First-principles data

At the MGGAC level, a thin (110)-oriented layer of Ir₂Co (t_film ≈ 9 Å, surface ∥ parent {100}_cubic, outermost Co → Rh) shows a total magnetic moment per atom of 0.4 μB/atom.
At the r2SCAN level, vanadium-site Mo in NbVCu₂Ge₄ in P4mm (sublattice concentration 1/4) shows a lattice parameter a of 3.643 Å, a unit-cell parameter c of 8.807 Å, a mean dopant–neighbour distance over the 12 closest atoms of 2.785 Å and a change in average atomic volume of 0.470 %.